[PBE] Bi₃Li₂NaS₆ (space group C2/m, No. 12), +3% biaxial strain in the (010) plane, other dimensions held: mean electron effective mass = 0.26 electron masses
[PBE+D3(BJ)] 3C-GaP, +1.5% shear strain between [110] and [001]: mean electron effective mass = 0.19 electron masses [experiment: unstrained GaP (F-43m): electron mass 0.35 m_e (298 K)]
[PBE] YBiV2O8 (space group I-4): mean electron effective mass = 2.23 electron masses
[LDA] ordered In₀.₅Ga₀.₅AlO₃ (space group R3, No. 146), -0.8% biaxial strain in the (0001) plane: mean electron effective mass = 0.28 electron masses